First-principles data

SrLa4Ti4O15 (P321) / PBEsol / bulk modulus 167 GPa